{"formula": "interstitial-type H defect near the boundary of non-crystalline ZrO2 on non-crystalline Al2O3", "case": "5.8 Å deep in the amorphous ZrO2 measured from interface #2, number of bonds: 1 to O for charge +1 e, 2 to Zr for charge -1 e", "xc": "HSE", "remark": "one site in one model; the H stays a proton, with its electrons on the stack's own atoms; its depth differs with its charge; this method missed its lab check", "effective correlation energy U_eff at charge state 0 [eV]": -2.07}
{"formula": "P-on-Si substitution at the coincidence heterointerface of Pnma NiSi(010) and bilayer graphene (BLG)", "case": "most stable site, solute coverage 1 atom/1.13 nm², coincidence of 4:21 surface cells, twist angle 12.6°, in-plane strain in graphene of 2.4% and 1%", "xc": "r²SCAN+rVV10", "remark": "an idealized interface, with no sites tried inside the graphene", "shortest P-Ni distance from the solute [Å]": 2.17, "shortest P-Si distance from the solute [Å]": 2.53, "P solute charge from Bader analysis [e]": -0.37, "volume of the Voronoi polyhedron around the P solute [Å^3]": 19.0}
{"formula": "freestanding monolayer h-BN", "case": "one impact of a neutral 15 eV Ar atom, incident along the normal, aimed at a point 0.1 Å from the middle of the widest gap between the top atoms, on a line that passes 1.35 Å from N at the top and 1.38 Å from B at the top, slab at 0 K", "xc": "r²SCAN molecular dynamics", "remark": "one trajectory, not a mean", "max. Ar depth relative to the highest host atom (positive below, negative above) [Å]": -1.10, "closest-approach distance r_min of the projectile to any boron atom [Å]": 2.00, "closest-approach distance r_min of the projectile to any nitrogen atom [Å]": 2.07, "largest kinetic energy acquired by a recoiling B atom of the target [eV]": 1.11, "largest kinetic energy acquired by a recoiling N atom of the target [eV]": 1.95}
{"formula": "adsorbate-free rutile-type GeO2(110)", "case": "ordered monolayer of the phosphonic acid C4H11O3P (R-PO(OH)2 → RPO3H* + H*, R = butyl, H* on a surface anion)", "xc": "rev-vdW-DF2", "remark": "this kind of calculation missed its lab check; sensitive to the slab's thickness; at one density or more, not every molecule is bonded to the surface; at one density or more, protons moved, so the layer isn't quite the equation's product; at one density or more, a proton has passed between the heads, so the equation gives their average form", "energetically most favorable coverage on a per-molecule basis (out of 2.8, 3.74 and 4.2) [molecules/nm²]": 2.80}
{"formula": "clean RuO2(110) with adsorbed PH3", "case": "molecularly adsorbed at 0.85 per nm²", "xc": "RPBE", "remark": "the same calculation in r2SCAN+rVV10 missed its lab check; the slab's magnetism is unchecked; at best metastable, as a reacted form is lower in r2SCAN+rVV10", "adsorption energy, defined as E(adsorbate/surface) − E(surface) − E(free adsorbate) [eV]": -0.94}
{"formula": "Sb_4 on clean rutile TiO2(110)", "case": "lowest-lying isomer found, unreacted with the support", "xc": "r²SCAN+rVV10", "remark": "this method missed its lab check; depends on the slab's thickness", "binding energy per atom relative to isolated adatoms (positive = bound) [eV]": 1.17, "E_detach (one atom to an isolated adatom) [eV]": 1.40, "Eb = (E_slab + n E_atom − E_cluster/slab)/n [eV]": 2.47, "dissociation energy into adsorbed 2-atom and 2-atom clusters [eV]": 1.98}
{"formula": "gas-phase reaction Y(C5Me5)3 → Y(C5Me5)2 + C5Me5", "xc": "a collision-limit estimate on ωB97M-V//PBE0-D3(BJ)", "remark": "not checked against measurements", "common logarithm of an upper bound on the high-pressure-limit rate constant in s⁻¹ at 300 °C": 1.7}
{"formula": "O-for-C substitution in the near-interface region of SiO2 on polar-oriented 4H-SiC", "case": "SiO2/4H-SiC interface #2 (C-face, (000-1)), 0.1 Å on the amorphous SiO2 side, bonded to 4 Si", "xc": "HSE", "remark": "one site in one model", "M_tot (spin) for charge state +2 [Bohr magnetons]": 0.00, "nearest-neighbour distance of the O atom (O–Si), q = +2 [Å]": 1.828, "IAO charge of the O atom, charge state +2 [e]": -0.78}
{"formula": "Ge(111) whose top Ge atoms each carry one H, after 7.2 O per nm² have adsorbed", "case": "removal of one surface atom as Ge(g), in-plane supercell area: 1.25 nm2", "xc": "r²SCAN+rVV10", "remark": "not checked against measurements; an upper bound", "removal energy at the easiest site found, with any ligands taken from the surface [eV]": 5.91}
{"formula": "heavily doped AlAs (F-43m) with 3.12% substitution of As by C ([C] = 6.8×10²⁰ cm⁻³)", "case": "regularly spaced neutral dopants, constrained to the pristine r2SCAN cell, no SO coupling", "xc": "LAK on r²SCAN geometries", "remark": "not checked against measurements", "Fermi energy measured down from the top of the valence band in the dopant-free host with as many holes and a uniform neutralizing background [eV]": 0.146}
{"formula": "Ni-doped Al(111) with 0.25 ML Ni substituted in the surface layer", "xc": "RPBE", "remark": "the clean slab's structure differs between functionals; the added element's arrangement is assumed", "vacuum work function [eV]": 3.95}
{"formula": "Bi", "sg": "#166", "case": "cleavage on the (10-11) plane, A7, stepped fracture path, surface cell a = 9.06 Å, b = 9.80 Å, γ = 62°", "xc": "r²SCAN+rVV10 on r²SCAN geometries", "remark": "not checked against measurements; may depend on the slab's thickness", "ideal work of separation to form two relaxed surfaces in the most favorable configuration found with r2SCAN [J m⁻²]": 1.196}
{"formula": "α-Al2O3", "sg": "#167", "case": "Pd_{Al}, charge 0, spin 1/2, about C1 symmetry, nucleus: O with 3 Al at 1.80 to 1.92 Å and 1 Pd at 2.10 Å, 2.1 Å from the atom with the most spin", "xc": "DD-PBE0 on HSE06 geometries", "Fermi contact hyperfine coupling a_iso of ¹⁷O [MHz]": -83.9, "¹⁷O anisotropic HFCC A_aniso (A∥ = A_iso + 2A_aniso) [MHz]": -23.6, "¹⁷O CQ [MHz]": 2.52, "atomic spin population (Voronoi partitioning) [electrons]": 0.131}
{"formula": "clean (110) surface of GaAs", "case": "Mo atom (bonded to 6 F, and to As of the surface) of intact adsorbed MoF6, surface concentration Γ = 0.74 nm⁻²", "xc": "r²SCAN on r²SCAN+rVV10 geometries", "Bader atomic charge q(Mo) in the electronic ground state [e]": 2.88}
{"formula": "In-Zn-O in the amorphous phase (In:Zn at. ratio 5:1)", "case": "O atom (bonded to 3 In and 1 Zn at 2.15 to 2.20 Å), defect-free quenched configuration #4", "xc": "r²SCAN", "remark": "such values missed their lab check; a learned potential made the glass", "¹⁷O QCC (C_Q) [MHz]": 2.80, "ηQ": 0.60}
{"formula": "bare GaN(10-10)", "case": "surface N atom (bonded to 3 Ga, and to Si of the adsorbate; 0.1 Å above the adsorbate-free surface's top heavy atom) beside reacted SiH2I2 (split into H2ISi (on Ga and N) and I (on Ga)), coverage 1.01 per nm²", "xc": "HSE06 ΔSCF on r²SCAN+rVV10 geometries", "remark": "its lab check passed, but had no case like this; other products may be lower", "N 1s binding energy (referenced to the vacuum level of the adsorbate-free surface, calibrated to one measured line) [eV]": 402.64, "binding energy offset of the nitrogen 1s photoemission peak from the substrate's own peak [eV]": 0.85}
{"formula": "amorphous mixed oxide of indium, gallium and zinc in the atomic proportions 2:1:2", "case": "Zn atom (bonded to 3 O; to 4 O without the defect; 2.38 Å from the defect) at an O vacancy holding one H (charge +1; as H on metal; the missing O was bonded to 2 In and 1 Zn; nearest metals In at 2.1 Å, Zn at 2.5 Å, Zn at 2.6 Å, In at 2.7 Å and Zn at 3.2 Å)", "xc": "r²SCAN", "remark": "not checked against measurements; a learned potential made the glass; without the cell's charged background, about 0.2 eV higher per unit of positive charge; with the core hole its sign may differ", "initial-state Zn 1s core-level binding energy shift relative to the Zn average in the defect-free film [eV]": 0.32, "change in the atom's initial-state Zn 1s binding energy on introducing the defect [eV]": 0.39}
{"formula": "MoP", "sg": "P-6m2", "case": "Ta on Mo's site, rich limits set by the pure elements or spontaneous vacancies, ignoring other compounds", "xc": "optB86b-vdW on r²SCAN geometries", "remark": "not checked against measurements", "Ta impurity formation energy in the Mo-rich limit, referenced to bulk Ta [eV]": -0.33, "Ta impurity formation energy in the P-rich limit, referenced to bulk Ta [eV]": -1.70}
{"formula": "A-La2O3", "case": "Ge_{La}, charge 0, spin 1/2, about C3v symmetry, nucleus: La with 7 O at 2.38 to 2.76 Å, 5.22 Å from the atom with the most spin, mean of 3 alike", "xc": "PBEsol on HSE06 geometries", "remark": "this charge is never the stable one; the isotropic part lacks core polarization", "¹³⁹La isotropic hyperfine coupling constant [MHz]": 13.5, "¹³⁹La dipolar hyperfine term A_dip (A∥ = A_iso + 2A_dip) [MHz]": 0.24}
{"formula": "wurtzite AlN", "sg": "P63mc", "case": "C on N's site next to Ga on Al's site, in its lowest form at each charge", "xc": "HSE", "remark": "not checked against measurements", "(+1/0) donor level above the valence band [eV]": 0.69, "pressure coefficient of the (+1/0) transition level relative to the valence band maximum [meV/GPa]": -4, "linear pressure coefficient of E_CBM − ε(+1/0) [meV/GPa]": 48}
{"formula": "In-Ga-O in the amorphous phase (In:Ga at. ratio 1:5)", "case": "Ga atom (bonded to 5 O; 3.62 Å from the defect) at an O vacancy (charge +2; the missing O was bonded to 3 Ga; nearest metals Ga at 1.6 Å, Ga at 2.0 Å, Ga at 2.1 Å, In at 2.9 Å and Ga at 3.6 Å)", "xc": "HSE06 on r²SCAN geometries", "remark": "such values missed their lab check; a learned potential made the glass", "gallium-71 quadrupolar coupling C_Q [MHz]": -19.1}
{"formula": "reaction AlH2(iPr-amd)* → AlH2* + iPr-amd* on Al/Co-terminated CoAl(110)", "case": "iPr-amd: N,N'-diisopropylacetamidinate", "xc": "harmonic transition-state theory on optB88-vdW//rev-vdW-DF2", "remark": "the same calculation in rev-vdW-DF2 missed its lab check on barriers; only an estimate, as no saddle converged; further bonds break past the saddle", "log10 of the reaction probability per incident gas molecule at 300 °C": -1.1}
{"formula": "near-interface Si dangling bond (back bonds: 2 N, 1 O) in Si2N2O on Si(001)", "case": "3.4 Å into the amorphous Si2N2O from interface 2, total charge 0, reaction: Si• + HF → Si-F + H", "xc": "RPBE + transition-state theory with a kT/h prefactor", "remark": "one path at one site in one model; the released atom ends up bonded, not free; an end point may not be fully relaxed; more than one step, with one saddle converged; not checked against measurements", "base-10 logarithm of the reverse rate constant (s⁻¹) including zero-point energy at 125 °C": -8.4, "base-10 logarithm of the reverse rate constant (s⁻¹) including zero-point energy at 400 °C": 0.5}
{"formula": "single bismuth adatom at an A-type step, with its square microfacet, on Cu(111)", "xc": "r²SCAN+rVV10", "total-energy difference, adatom at the base of the step minus adatom on the terrace [eV]": -0.861}
{"formula": "amorphous In-Ga oxide (In:Ga = 2:1)", "case": "O atom (neighbours Ga at 1.88 Å (which has 5 O), In at 2.06 Å (5 O), In at 2.29 Å (6 O), In at 2.39 Å (6 O); 2.56 Å from the defect) at interstitial H (charge -1; as H on metal; nearest metals In at 1.7 Å, Ga at 2.6 Å, In at 2.8 Å, In at 3.0 Å and In at 3.4 Å)", "xc": "r²SCAN", "remark": "such values missed their lab check; a learned potential made the glass; usually not the lowest form at this charge; includes a lasting rearrangement of the glass; the sign means little, as η is near 1", "¹⁷O QCC (C_Q) [MHz]": -2.89, "ηQ": 0.98}
{"formula": "low quartz (SiO2)", "case": "Ir_{Si}, charge -1, spin 1, about C2 symmetry, nucleus: Ir with 4 O at 1.94 to 1.95 Å, part of the defect and with the most spin", "xc": "HSE", "atomic spin population (Voronoi partitioning) [electrons]": 1.436, "s contribution to the site's PAW-sphere spin magnetisation [electrons]": 0.088, "p-orbital spin population in the atom's PAW sphere [electrons]": 0.018, "d-orbital spin population in the atom's PAW sphere [electrons]": 1.339, "f-projected spin magnetization within the atom's PAW sphere [electrons]": 0.001}
{"formula": "elementary step SiCl3N(CH3)2(ad) → N(CH3)2(ad) + SiCl3(ad) on HfSi(210) terminated by Si atoms (axis order b < c < a)", "xc": "harmonic transition-state theory on rev-vdW-DF2", "remark": "this method missed its lab check on barriers; only an estimate, as no saddle converged; further bonds break past the saddle", "log10 kf(200 °C) in s⁻¹": 12.5, "log10 kf(300 °C) in s⁻¹": 12.5, "log10 kf(400 °C) in s⁻¹": 12.5, "log10 of the reverse rate constant in s⁻¹ at 300 °C, per site at unit coverages": -0.8, "log10 of the reaction probability per incident gas molecule at 300 °C": 0.0}
{"formula": "W", "sg": "#229", "case": "randomly placed Ta atoms on W sites, defect-to-lattice-site ratio 25.0:100, frozen ions, orientationally averaged", "xc": "PBEsol + Kubo-Greenwood", "remark": "the extrapolation to zero broadening is over 20% unsure; spin-orbit coupling, which is left out, would probably raise it", "residual resistivity ρ0 [μΩ·cm]": 5.8, "residual electrical resistivity normalized by defect concentration [μΩ cm per % of sites]": 0.23}
{"formula": "diamond (Fd-3m) with Bi on 1.56% of the C sites (2.8×10²¹ cm⁻³)", "case": "periodic array of neutral dopants, at the undoped r2SCAN lattice, no spin-orbit coupling", "xc": "HSE06 on r²SCAN geometries", "remark": "not checked against measurements", "impurity potential seen by electrons 0.00 eV from EC at a crystal momentum transfer of 0.88 Å⁻¹ (rms matrix element × V_cell) [eV Å³]": 24}
{"formula": "Si(100)-(2×1):H with one H on each dimer atom", "case": "etch step I(g) → I (on its neighbour Si and a further Si), with the surface's Si-Si parted (the first reaction of I• near the Si-Si back bond of (*Si)2(*SiH)SiI), in-plane supercell area: 1.18 nm2", "xc": "HSE06-D3(BJ)//r²SCAN+rVV10", "remark": "this method missed its lab check on barriers; a barrierless path may exist; a lower path may exist; another bond may react more easily; semilocal DFT tends to lower or remove radicals' barriers; the saddle may be that of another motion; without the halogen atom's spin-orbit coupling", "transition-state energy vs. reactants at infinite separation [eV]": -0.33}
{"formula": "missing O atom with added H near the Al2O3-on-In-terminated-InP(001) interface", "case": "0.1 Å into the amorphous Al2O3 from interface 1, the upper cation-terminated (001) face of InP against Al2O3", "xc": "HSE", "remark": "one site in one model", "M_tot (spin) for charge state +1 [Bohr magnetons]": 0.00, "nearest-neighbour distance of the H atom (H–Al), q = +1 [Å]": 1.713, "IAO charge of the H atom, charge state +1 [e]": -0.23}
{"formula": "ZrF4 (amorphous)", "case": "reaction Zr(hfac)3* + F* → Zr vacancy + ZrF(hfac)3(g) at a top Zr atom (originally bonded to 6 F), in-plane supercell area: 1.39 nm2", "xc": "rev-vdW-DF2//r²SCAN+rVV10", "remark": "not checked against measurements; a state may be metastable; crowded by its periodic images; one site of one small amorphous model", "etch product desorption energy [eV]": 1.61}